derived from VASP (r2SCAN) and from the RPA on formation and cohesion (on r2SCAN's orbitals) predicts that Rh(NO2)3 (space group R3, no. 146) has a discrepancy in energy of formation between the random-phase approximation and the exchange-correlation functional of 0.15 eV atom⁻¹.

derived from our DFT code (r2SCAN) and from the RPA on formation and cohesion (on r2SCAN's orbitals) gives Sr2AsI (space group R-3m, no. 166) a discrepancy in energy of formation between the random-phase approximation and the exchange-correlation functional of 0.04 eV atom⁻¹.